transition-state theory on r2SCAN+rVV10 (no better than guessing on published processes) predicts that the initial uptake of TiBr4 with no inhibitor on bare (100)-oriented TiN relative to amorphous Si3N4 with surface group densities of 4.3 nm⁻² for NH2 and 4.3 nm⁻² for NH (at 10 Pa precursor) (remark: this method missed its lab check on sticking probabilities; first steps on ideal surfaces, not a film's selectivity; one patch of a glass that a learned potential made; the slab has a lower form; this approach missed its lab check on selectivity; uptake on TiN(100) may be too high) has a log₁₀ of the uptake-rate ratio of TiN(100) to Si3N4 at 250 °C of 0.3, a log₁₀ of the uptake-rate ratio of TiN(100) to Si3N4 at 400 °C of 1.1 and a log₁₀ of the uptake-rate ratio of TiN(100) to Si3N4 at 550 °C of 1.6.